First-principles data

Calculations on NaAlPo2(101) [I4/mcm, tetragonal] (film thickness 8.0 Å) with mBEEF yield an electron affinity of 3.53 eV.